According to DFT-PBEsol, PbSnPCl (space group #160) (remark: without LO-TO splitting) has a maximum zone-center phonon frequency (no LO-TO splitting) of 226 1/cm.